- SiH2I2 adsorbed on W(110), with half a layer of O in threefold hollows (2×1), coverage 0.88 per nm², intact: r²SCAN+rVV10 (remark: at best metastable, as a reacted form is lower in r2SCAN+rVV10) d_min(I_ads-W_surf) 3.14 Å, largest change in iodine-silicon bond length on adsorption 0.046 Å, largest change in silicon-hydrogen bond length on adsorption -0.003 Å